## cubic hafnium carbide (HfC) [Fm-3m, no. 225], iron impurity atoms dissolved, chemical-potential range limited by precipitation of the pure elements or by vacancies forming spontaneously, without other compounds as competing phases
PBEsol on r2SCAN geometries results
remark: not checked against measurements
equilibrium activation energy of diffusion as an interstitial, from its most stable site (Hf-rich): 2.97 eV
equilibrium activation energy of diffusion as an interstitial, from its most stable site (C-rich): 4.19 eV

## monoclinic HfO2 (-111) slab, initially bare and then modified by exchanging O for 2 F (5.3 per nm²), recoil ejection of HfF4 from the surface, E_kick = 15.76 eV away from the surface along its normal, on HfF4 as a whole incl. bridging ligands, single run, 3 Hf-O, 1 Hf-F and 4 F-Hf anchoring bonds, Hf 1.86 Å below the topmost atom, 1.31 nm² cell, 0 K, fragment tracked as kicked atoms with attached ligands, dissociated ones removed
r2SCAN molecular dynamics results
remark: may be off, as the trajectory didn't conserve energy well
kinetic energy of the departing fragment along the normal (at 15.62 fs): 13.52 eV
kinetic energy of the departing fragment along the normal (at 34.13 fs): 9.79 eV
kinetic energy of the departing fragment along the normal (at 52.71 fs): 6.97 eV
kinetic energy of the departing fragment along the normal (at 76.64 fs): 4.81 eV
kinetic energy of the departing fragment along the normal (at 103.64 fs): 3.99 eV
kinetic energy of the departing fragment along the normal (at 133.47 fs): 3.72 eV

## hydroxylated α-cristobalite SiO2(101) (single silanols, 4.9 OH/nm²), reaction O-Zr(C5H5)(NMe2)2* + O → O-Zr(C5H5)(NMe2)(NMeCH2)* + OH (hydrogen abstraction by a radical; following O-H* + ZrCp(NMe2)3 → O-Zr(C5H5)(NMe2)2* + HNMe2; the grafted Zr is bonded to one O of the surface), in-plane supercell area of 1.63 nm²
RPBE//r2SCAN+rVV10 results
remark: not checked against measurements
reaction energy (from the separated reactants to the separated products): -0.77 eV

## HCO adsorbed on Al/Co-terminated CoAl(110) precovered with 3.3 Al(CH3) per nm², 0.91 nm² cell
RPBE//rev-vdW-DF2 results
remark: the same calculation in rev-vdW-DF2 missed its lab check on clean surfaces
formation energy (against CH4(g), H2O(g) and H2(g)): 1.64 eV
change in adsorption energy from the clean surface (positive if weaker): 0.04 eV

## gas-phase protolysis TiCpCl2F + HF → TiCpClF2 + HCl
PBE0-D3(BJ)//ωB97X-D3(BJ) results
remark: the same calculation in ωB97M-V missed its lab check on transition metals' reaction enthalpies
reaction enthalpy at 298 K: -13.1 kJ/mol

## oxygen-vacancy–fluorine complex near the interface of an amorphous HfO2 film on amorphous SiO2, 5.5 Å into the a-HfO2 from interface 1
HSE06 results
remark: one site in one model; a lower structure may be missing; not checked against measurements
binding energy (positive if bound) relative to interstitial F 4.7 Å into the amorphous HfO2 (Fermi level at the VBM of amorphous HfO2): 2.22 eV
binding energy (positive if bound) relative to interstitial F 4.7 Å into the amorphous HfO2 (Fermi level at mid-gap of amorphous HfO2): 2.22 eV

## diamond-cubic Ge [Fd-3m], S on Ge's site next to Si on Ge's site, at the measured lattice, charge +1, spin 1/2, about Cs symmetry, nucleus: Si with 1 S at 2.26 Å and 3 Ge at 2.39 to 2.43 Å, part of the defect, 4.2 Å from the atom with the most spin
PBEsol on HSE06 geometries results
net spin on the atom (in its Voronoi cell): 0.035 electrons

## wurtzite AlN [P63mc], interstitial Fe, charge +3, 1 unpaired electron, no free-carrier scattering, 1e20 defects/cm³
PBEsol (partly with r2SCAN force constants) + T-matrix and Boltzmann transport results
remark: the same calculation in r2SCAN missed its lab check on dopants that give free carriers; the defect's scattering is probably a little low; leaves out scattering by the defect's spin or reorientation
mean phonon-defect scattering rate from the force-constant change alone (2 THz): 0.29 ns⁻¹
mean phonon-defect scattering rate from the force-constant change alone (3 THz): 1.8 ns⁻¹
mean phonon-defect scattering rate from the force-constant change alone (4 THz): 7.8 ns⁻¹
mean phonon-defect scattering rate from the force-constant change alone (6 THz): 110 ns⁻¹
mean phonon-defect scattering rate from the force-constant change alone (8 THz): 140 ns⁻¹
mean phonon-defect scattering rate from the force-constant change alone (12 THz): 220 ns⁻¹

## gaseous Se(SiH3)2, name: bis(silyl)selenium
binary-encounter-Bethe (BEB) theory on G0W0 levels//ωB97X-D3(BJ) results
remark: not checked against measurements
total electron-impact ionization cross section at 10 eV: 0.168 Å²
total electron-impact ionization cross section at 12 eV: 0.837 Å²
total electron-impact ionization cross section at 15 eV: 2.98 Å²
total electron-impact ionization cross section at 20 eV: 6.62 Å²
total electron-impact ionization cross section at 30 eV: 11.2 Å²
total electron-impact ionization cross section at 50 eV: 13.7 Å²

## prereaction complex for the ligand exchange ZrCl4(g) + Ga(CH3)3(g) → Zr(CH3)Cl3(g) + Ga(CH3)2Cl(g), multiplicity: singlet
r2SCAN-D4//ωB97X-D3(BJ) results
remark: not checked against measurements
enthalpy at 298 K relative to the separated reactants: -37.3 kJ/mol

## 4H-SiC [P63mc, no. 186], complex of vanadium incorporated on the Si sublattice and F at an interstitial site, lowest formation energy configuration for each q
DD-r2SCAN results
remark: not checked against measurements
transition level above valence band (-1/-2): 2.46 eV
pressure coefficient of the transition level's height above the valence band (-1/-2): 15 meV/GPa
pressure coefficient of the transition level's depth below the conduction band (-1/-2): -12 meV/GPa

## cubic Mo [Im-3m, no. 229], randomly distributed substitutional Ir on Mo sites, N_defects/N_sites = 12.0/100
LDA on PBEsol geometries results
density of states at the Fermi level: 0.78 states/(eV atom)